Simulation summary

[HSE06] monoclinic P3S4Y8 in C2/m, neutral missing P atom (V_P) (site 2 of 2), 30-atom host supercell: density of states within about 0.4 eV of the Fermi level = 0.349 states/eV per atom
[r²SCAN+D3(BJ)-ATM] Ta12V in R-3m: density of states within about 0.4 eV of the Fermi level = 0.829 states/eV per atom
[PBEsol] orthorhombic Al2Cu5V in Pmmm, neutral Cu-on-vanadium antisite (Cu_V), 32-atom host supercell: density of states within about 0.4 eV of the Fermi level = 0.421 states/eV per atom, spin polarisation near the Fermi level = 5.30 %, largest spin moment on one atom = 1.263 μB
[HSE06] Fe13Ge3 in Pm-3m: density of states within about 0.4 eV of the Fermi level = 0.338 states/eV per atom, spin polarisation near the Fermi level = -31.36 %, largest spin moment on one atom = 3.116 μB
[PBEsol] tetragonal Ca2Ga4SnZn3 in P-4m2: density of states within about 0.4 eV of the Fermi level = 0.255 states/eV per atom
[PBEsol] Ti2ZnN in P63/mmc, V substituting for Ti, 1 in 16: density of states within about 0.4 eV of the Fermi level = 0.550 states/eV per atom
[PBEsol] rhombohedral CrN5Ti4 in R-3m, substitutional O on the N site (O_N) (site 3 of 3), 6.67% O doping: density of states within about 0.4 eV of the Fermi level = 0.444 states/eV per atom, spin polarisation near the Fermi level = 4.75 %, net spin moment of the cell = 6.05 μB, largest spin moment on one atom = 1.948 μB
[r²SCAN+rVV10] NbRh3 in Pm-3m, Sb substituting for Nb, 25% Sb: density of states within about 0.4 eV of the Fermi level = 0.654 states/eV per atom
[HISS] monoclinic Ca3LaO12Ti4 in Pm: density of states within about 0.4 eV of the Fermi level = 0.169 states/eV per atom
[r2SCAN] triclinic C4HfNb5 in P-1, neutral interstitial Hf (Hf_i), 30-atom host supercell: density of states within about 0.4 eV of the Fermi level = 0.382 states/eV per atom
[PBEsol] Ga2Al4N3As3 in P3m1, neutral Ga vacancy (4-fold site), 36-atom cell: density of states within about 0.4 eV of the Fermi level = 0.135 states/eV per atom
[HSE06] tetragonal Ge2Nb3 in P4/mbm, neutral Nb-on-Ge antisite (Nb_Ge), 30-atom host supercell: density of states within about 0.4 eV of the Fermi level = 0.425 states/eV per atom